1. baddeleyite-type hafnium(IV) oxide, point defect Ti_i, net magnetization 0 μB (q = +2), 1 μB (q = +1): HSE06 (remark: the spin is unsure; a lower electronic state was found; such energies were too low in their lab check) photon energy of vertical emission on electron capture at charge +2, if radiative 0.72 eV, vertical optical ionization energy, electron to the conduction band, initial charge state +1 2.44 eV